First-principles data

Mn<sub>3</sub>NPt (space group R-3m)
functional: PBEsol
calculated band gap: 0.00 eV